Computed values

Cd2OS (I-42d) was studied in HSE06, where its computed lowest direct bandgap equals 1.32 eV and its computed E$_g$^SOC equals 1.32 eV.
Within HSE06, Ca$_3$TeO$_6$ (tricalcium tellurate) (P2$_1$/c, No. 14) is found to have a computed lowest direct bandgap of 5.88 eV.